{"compound": "CO on GaN(10-10) with every top Ga capped by one NH2 and every top N capped by one H", "system": "non-dissociative adsorption, θ = 1.01 nm⁻²", "method": "HSE06-D3//r2SCAN+rVV10", "remark": "not checked against measurements; at best metastable, as a reacted form is lower in r2SCAN+rVV10", "adsorption energy, defined as E(adsorbate/surface) − E(surface) − E(free adsorbate) [eV]": -0.20}